{"formula": "tetragonal MnAl (001) grown on rock-salt NbN (100)", "xc": "r²SCAN+rVV10", "work of separation [J/m2]": 2.16, "minimum distance across the interface d_min [Å]": 2.08, "contact potential difference [eV]": 0.658}
{"formula": "3C-Ag (100) grown on Cu3Au-type VIr3 (100)", "xc": "r²SCAN+rVV10", "work of separation [J/m2]": 3.44, "minimum distance across the interface d_min [Å]": 2.67, "contact potential difference [eV]": -0.968}
{"formula": "cubic RbAu (110) grown on hexagonal MoSe2 (0001)", "xc": "r²SCAN+rVV10", "work of separation [J/m2]": 0.400, "minimum distance across the interface d_min [Å]": 3.33, "interfacial dipole [eV]": -0.893}
{"formula": "orthorhombic RuB2 (100) grown on t-ZrO2 (100)", "xc": "r²SCAN+rVV10", "remark": "this method failed a lab check: work of separation", "work of separation [J/m2]": 1.61}
{"formula": "tetragonal ZrSiSe (001) grown on tetragonal VNi3 (001)", "xc": "r²SCAN+rVV10", "work of separation [J/m2]": 2.12, "minimum distance across the interface d_min [Å]": 2.48, "contact potential difference [eV]": 0.242}
{"formula": "cubic BaSe (100) grown on cubic RuGe (100)", "xc": "r²SCAN+rVV10", "work of separation [J/m2]": 1.43, "minimum distance across the interface d_min [Å]": 2.54, "interfacial dipole [eV]": -1.20}
{"formula": "t-HfO2 (001) grown on monoclinic MgV2O6 (001), fit 3", "xc": "r²SCAN+rVV10", "work of separation [J/m2]": 1.08, "minimum distance across the interface d_min [Å]": 1.97, "interfacial dipole [eV]": 0.923}
{"formula": "Rh(001) on In2O3(110) (bixbyite structure)", "xc": "r²SCAN+rVV10", "remark": "this method failed a lab check: a work of adhesion's change between two substrates", "work of separation [J/m2]": 2.16, "interfacial work of adhesion (bounded above by 2γ of the metal) [J/m2]": 2.16, "contact angle [degrees]": 107}